Calculated properties

Within GGA-PBEsol, Al substituting for In in Sc6CdIn in P-6m2 (1 in 6) is found to have an energy of substitution of 0.19 eV. Within r²SCAN, C substituting for N (site 3 of 4) in Hf8N5 in P-4m2 (1 in 10) is found to have an energy of substitution of 1.59 eV. Within GGA-PBE, an In_Sn center in Ba2TaSnO6 in No. 123 (1-in-4 replacement) is found to have an energy of substitution of -0.94 eV. A Te_I center (3-fold site) in YPd3N2I2 in No. 9 (1-in-8 replacement) was studied in GGA-PBE, where its energy of substitution equals 0.75 eV.